The Nb_Sb defect in SnSb₂Te₄ (R3̄m, no. 166) (on 1 of 8 sublattice sites) was studied in GGA-PBEsol (remark: doubtful: it includes the strain energy of another functional's geometry), where its energy of substitution equals 0.44 eV. The Zr_Ta defect in Cr₂Ta₂C₃ (P1̄, no. 2) (on 1 of 10 sublattice sites) was studied in HSE, where its energy of substitution equals -0.58 eV. The Nb_Hf defect in L21 HfNi₂Sn (on 1 of 8 sublattice sites) was studied in r2SCAN+SOC, where its energy of substitution equals 1.03 eV. Within HSE, the Al_Zn defect in SrMgZn (P6̄m2, no. 187) (on 1 of 12 sublattice sites) is found to have an energy of substitution of 0.04 eV. The Ag_Au defect in CaLaAuZn (F4̄3m, no. 216) (on 1 of 8 sublattice sites) was studied in r²SCAN, where its energy of substitution equals 1.09 eV. Within PET-OMat-S (machine-learned potential), Mn substituting for Ni in Rh3NiZn4 (P4/mmm) (1 in 4) is found to have an energy of substitution of 0.36 eV. Within HSE, the Cu_Ti defect in A15 Ti₃Au (on 1 of 24 sublattice sites) is found to have an energy of substitution of 1.15 eV. The S_O defect (site 2 of 3) in Ba₂Sc₂O₅ (Pbam, no. 55) (on 1 of 20 sublattice sites) was studied in HSE (remark: doubtful), where its energy of substitution equals 2.98 eV. Within r²SCAN, the Au_Cu defect (site 4 of 4) in Mo₃Cu₄Al₄ (Cm, no. 8) (on 1 of 12 sublattice sites) is found to have an energy of substitution of 0.13 eV. The Bi_Sn defect in Sn₂ZrF₈ (C2/m, no. 12) (on 1 of 6 sublattice sites) was studied in GGA-PBEsol (remark: doubtful: it includes the strain energy of another functional's geometry), where its energy of substitution equals 1.72 eV. Within GGA-PBEsol, the Pt_Bi defect in rhombohedral perovskite BiAlO₃ (on 1 of 8 sublattice sites) is found to have an energy of substitution of 4.37 eV. The Ag_Cu defect in stannite-type Cu₂ZnGeTe₄ (on 1 of 8 sublattice sites) was studied in LDA (remark: doubtful: it includes the strain energy of another functional's geometry), where its energy of substitution equals 0.28 eV. The Pd_Mn defect in AlB2-type MnB₂ (on 1 of 8 sublattice sites) was studied in r2SCAN+rVV10 (remark: not the ground state), where its energy of substitution equals 2.36 eV. Within r2SCAN+SOC, the Sb_Mo defect in MoP (P3m1, no. 156) (on 1 of 18 sublattice sites) (remark: doubtful: it includes the strain energy of another functional's geometry) is found to have an energy of substitution of 5.57 eV. The Pd_Au defect (next to 6 Au and 6 Cu) in Au₇Cu₂ (P3̄1m, no. 162) (on 1 of 21 sublattice sites) was studied in r²SCAN (remark: doubtful), where its energy of substitution equals -0.42 eV. The Rb_Cs defect in CsCaInBr₆ (P312, no. 149) (on 1 of 6 sublattice sites) was studied in optB88-vdW (remark: doubtful: it includes the strain energy of another functional's geometry), where its energy of substitution equals 0.14 eV. Within r2SCAN+rVV10, the Te_Se defect (site 3 of 4) in SiSe₂ (P2₁/c, no. 14) (on 1 of 32 sublattice sites) (remark: doubtful: the cell isn't fully relaxed) is found to have an energy of substitution of 0.72 eV. The Ti_Zr defect (13-fold site) in Zr₅Ru (C2/m, no. 12) (on 1 of 30 sublattice sites) was studied in GGA-PBEsol, where its energy of substitution equals 0.22 eV. Within r2SCAN+rVV10, the Fe_Ru defect in V₂Ru (I4/mmm, no. 139) (on 1 of 9 sublattice sites) is found to have an energy of substitution of 1.19 eV. The Ti_Sn defect (6-fold site) in Sn₃O₄ (P2₁/c, no. 14) (on 1 of 12 sublattice sites) was studied in BEEF-vdW, where its energy of substitution equals -3.88 eV. The In_Sn defect in La₃RhAl₃Sn₂ (P31m, no. 157) (on 1 of 6 sublattice sites) was studied in GGA-PBEsol, where its energy of substitution equals 0.67 eV. The Sn_Zn defect in Mg₄Au₂Zn (R3̄m, no. 166) (on 1 of 7 sublattice sites) was studied in HSE (remark: doubtful), where its energy of substitution equals 0.51 eV. C substituting for B in TiMoB4 (P6/mmm) (1 in 16) was studied in r2SCAN+rVV10, where its energy of substitution equals 2.17 eV. The Cl_S defect (site 3 of 4) in PtSTe (Pm, no. 6) (on 1 of 16 sublattice sites) was studied in rMS-RPBEl (remark: doubtful: it includes the strain energy of another functional's geometry), where its energy of substitution equals 0.19 eV. The Cl_S defect (site 2 of 7) in TiSn₃S₇Te (P3m1, no. 156) (on 1 of 21 sublattice sites) was studied in HSE06+D3(BJ), where its energy of substitution equals 0.25 eV. The Ga_Sn defect in Pd₂AuSn (P4/mmm, no. 123) (on 1 of 8 sublattice sites) was studied in HSE (remark: doubtful: it relaxed to a cell whose proportions differ from the given one's by over 8%), where its energy of substitution equals -0.24 eV. The Ge_Al defect in NiAs-type AlAs (P6₃/mmc, no. 194) (on 1 of 24 sublattice sites) was studied in GGA-PBEsol, where its energy of substitution equals 0.94 eV. The Sn_Ga defect in CuHg₂GaSe₄ (I4̄, no. 82) (on 1 of 5 sublattice sites) was studied in SevenNet-l3i5 (machine-learned potential), where its energy of substitution equals 0.68 eV. Ga substituting for B in Sc2Rh5CuB2 (P4/mbm) (1 in 8) was studied in HSE, where its energy of substitution equals 1.29 eV. The Si_Ga defect in Hf₂GaC (R3m, no. 160) (on 1 of 7 sublattice sites) was studied in HSE (remark: doubtful), where its energy of substitution equals 0.10 eV. The S_N defect in H₆AsNO₄ (I4̄2d, no. 122) (on 1 of 4 sublattice sites) was studied in AM05 (remark: doubtful: it includes the strain energy of another functional's geometry), where its energy of substitution equals 3.84 eV. Within r2SCAN+SOC, Lu substituting for V (12-fold site) in V5Se4 (I4/m) (1 in 15) (remark: doubtful: it includes the strain energy of another functional's geometry) is found to have an energy of substitution of 1.11 eV.